Calculated properties

r2SCAN predicts that orthorhombic Sc6ZnTe2 (space group #62) (remark: the magnetic order is undecided) has a total magnetic moment per atom of 0.03 μ_B/atom. r2SCAN predicts that orthorhombic Sc2S3 (space group #71) has a total magnetic moment per atom of 0.00 μ_B/atom. r²SCAN+rVV10 gives tetragonal Cu4HfTe4 (space group #121) a total magnetic moment per atom of 0.00 μ_B/atom. r2SCAN predicts that tetragonal Sc4AsS3 (space group #139) has a total magnetic moment per atom of 0.00 μ_B/atom.